HISS run on Ni-Pb compound Ni₃Pb (#221) (remark: without LO-TO splitting) finished: highest phonon wavenumber at q = 0 (without LO–TO splitting) = 235 1/cm
r2SCAN+rVV10 run on SnIn4S7 (P-3m1), on the lattice of SnIn4Se7 (remark: without LO-TO splitting) finished: highest phonon wavenumber at q = 0 (without LO–TO splitting) = 259 1/cm
HSE12 run on Ga₅As₂Sb₃ (#166) finished: volume = 21.6 Å3/atom
PBEsol+DMFT run on Mo-Pt-Ag compound MoPt₂Ag (#123) finished: maximum long-time d-shell magnetic moment in the paramagnetic phase = 0.129 μ_B, maximum instantaneous local moment of a d shell = 1.775 μ_B, ratio of the quasiparticle effective mass to the band mass = 1.067
mTASK run on barium tantalum niobium oxide (BaTaNbO₆) (#8) finished: m_e* = 1.35 m_e
r2SCAN+rVV10 run on Na2RuCl6 (R-3) finished: volume = 23.1 Å3/atom
PET-OMat-S (machine-learned potential) run on calcium indium gallium silicide (Ca₄InGa₅Si₂) (#44) (remark: without LO-TO splitting) finished: highest phonon wavenumber at q = 0 (without LO–TO splitting) = 287 1/cm
MACE-MPA-0 (machine-learned potential) run on TiCo2Ni (P4/mmm) finished: bulk modulus B = 215 GPa
DFT-PBEsol run on indium gallium nitride (InGa₂N₃) (#44) finished: a = 3.277 Å, length of lattice vector b = 9.879 Å, c-axis lattice parameter = 4.669 Å, density = 6.509 g/cc, mean NN distance = 1.976 Å, minimum distance from N to its nearest neighbors = 1.942 Å
DFT-HSE06 run on strontium selenide (SrSe₃) (#113), on the lattice of SrS3 finished: mean NN distance = 2.539 Å, first-shell ⟨d⟩ at the Se site = 2.351 Å
DFT-r2SCAN run on Fr₂MnI₂Cl₄ (#139), -0.5% biaxial strain in the (001) plane finished: maximum spin magnetic moment on a single atom = 3.221 μ_B, strain energy = 0.003 meV atom⁻¹, average in-plane stress (tensile positive) = -0.020 GPa
MS2 run on NiAl (nickel monoaluminide) (#194) finished: average DOS within approximately ±0.2 eV of the Fermi level = 0.347 states/eV per atom, Fermi velocity averaged over the Fermi surface = 7.637 10⁵ m/s